{"formula": "rhombohedral beryllium zinc selenide (Be₂Zn₃Se₅)", "sg": "R3m", "xc": "r2SCAN+D4", "electron effective mass m* [m₀]": 0.18}
{"formula": "orthorhombic La₆GePb₂", "sg": "Amm2", "xc": "DFT (r2SCAN)", "volume [Å^3/atom]": 32.8}